Simulation summary

We ran DFT (r2SCAN) on Ti5Co4Pt [P4/mmm, tetragonal] and found that its elastic stiffness constant C11 is 220 GPa, its elastic stiffness constant C12 is 123 GPa, its elastic stiffness constant C13 is 146 GPa, its elastic stiffness constant C33 is 246 GPa, its elastic stiffness constant C44 is 86.0 GPa and its elastic stiffness constant C66 is 86.0 GPa.

When Y2Pt12Si7 [P-3, trigonal] is calculated with DFT (r2SCAN), the elastic stiffness constant C11 is 299 GPa, the elastic stiffness constant C12 is 171 GPa, the elastic stiffness constant C13 is 153 GPa, the elastic stiffness constant C33 is 245 GPa, the elastic stiffness constant C44 is 61.5 GPa and the elastic stiffness constant C14 is -11.2 GPa.